DFT results

With transition-state theory on r2SCAN+rVV10, we obtain for the etch step *Cu + *Br → CuBr(g) (the Cu is an adatom, and takes Br from the terrace) on (100) surface of copper carrying 1.0 Br per nm² on the terrace (in-plane supercell area: 1.01 nm2) (remark: not checked against measurements; the products lie above the transition state) a lg(k/s⁻¹) for passage over the barrier at 25 °C of 9.3, a lg(k/s⁻¹) for passage over the barrier at 250 °C of 10.6 and a lg(k/s⁻¹) for passage over the barrier at 600 °C of 11.2.

With PBEsol, we obtain for wurtzite AlN doped with Ge (6.25% of cation sites), charge-compensated by cation vacancies (2.08% of cation sites) (zero stress, one Al<sub>44</sub>Ge<sub>3</sub>N<sub>48</sub> special quasirandom structure (SQS), single-domain) (remark: not checked against measurements) a 33 component of the piezoelectric stress tensor e of 1.65 C/m², a 31 component of the piezoelectric stress tensor e of -0.70 C/m², a 15 component of the piezoelectric stress tensor e of -0.34 C/m² and a clamped-film piezoelectric coefficient e<sub>31</sub>,f of -1.20 C/m².

With BEEF-vdW on rescaled rev-vdW-DF2 geometries, we obtain for O in place of one Ti atom 0.8 Å below the Si/Ti-terminated TiSi(210) surface (axes b < c < a, O relaxes off the site) (remark: the same calculation in rev-vdW-DF2 missed its lab check on pure metals; metastable, as the impurity lies over 1 eV lower away from the site) a formation energy of substitutional O on the Ti site relative to H<sub>2</sub>O(g) − H<sub>2</sub>(g) and Ti(s) of 2.32 eV and a ΔE<sub>seg</sub> (this site minus the equivalent site at 5.1 Å depth) of -1.18 eV.

Calculations on atomic Br adsorbed on Si-terminated C54-TiSi2(111) precovered with 8.8 Br per nm² (periodic surface cell of 1.36 square nanometres) with rev-vdW-DF2 (remark: this method missed its lab check on clean surfaces; the surface itself rearranges; the layer has a lower arrangement that the search missed; the search may have missed a lower arrangement of the layer; may include a further rebuilding of the surface; the layer is metastable) yield a surface binding energy of the adsorbate, E<sub>b</sub> (negative if bound) of -2.72 eV and a change in adsorption energy relative to the clean surface (positive = weaker binding) of 0.14 eV.